Computed values

When the (112̄0) surface of CaGaGeH (P3m1) (d_slab = 4.2 Å) is calculated with LAK, the EA is 3.4 eV. We ran PBE+rVV10L on the (001) surface of NaCl-type thallous bromide (d_slab = 6.8 Å) and found that its EA is 2.5 eV. When the (100) surface of Sc₂AlN₃ (Cmc2₁) (d_slab = 16.0 Å) is calculated with TPSS, the EA is 1.6 eV. When the (110) surface of CsRbFCl (P4mm) (12.6 Å film) is calculated with DFT-LDA, the EA is 1.3 eV. When the (110) surface of c-boron monoarsenide (d_slab = 15.2 Å) is calculated with LAK, the EA is 4.6 eV. When the (010) surface of Mg5ZnO6 (Cmmm) (19.0 Å film) is calculated with PBE+D3(BJ), the EA is 1.7 eV. We ran GGA-PBEsol on a (100) film of SnGeO₄ (t_film ≈ 10 Å, surface ∥ parent {110}_tet) and found that its EA is 7.1 eV. We ran GGA-PBE on the (0001) surface of beta-Si3N4 (P63/m) (5.9 Å film) and found that its EA is 3.9 eV. Experiment gives Si3N4 (amorphous) an electron affinity of 2.1 eV.